Computed values

| crystal | space group | case | theory | remark | formation energy ΔEf with the Fermi level at the center of the bandgap [eV] | preferred defect charge q with the electron chemical potential at mid-gap [e] |
|---|---|---|---|---|---|---|
| zeta-Nb₂O₅ | - | Re_Nb defect, Δμi = 0 for all elements, relative to the elemental phases | rev-vdW-DF2 with HSE06 band edges | not checked against measurements | 3.13 | 2 |
| cubic Dy₂O₃ | - | Ptᵢ defect, Δμi = 0 for all elements, relative to the elemental phases | rev-vdW-DF2 with HSE06 band edges | a lower state may be missing; the guest's 4f shell is frozen; not checked against measurements | 3.77 | 0.00 |
| rhombohedral BaTiO3 | R3m | interstitial N, with the pure elements as reservoirs | rev-vdW-DF2 with HSE06 band edges | a lower state may be missing; not checked against measurements | 4.44 | 0.00 |
| zinc-blende BP | F4̄3m, #216 | Arᵢ defect, Δμi = 0 for all elements, relative to the elemental phases | r²SCAN with HSE06 band edges | a lower state may be missing; not checked against measurements | 12.62 | 0.00 |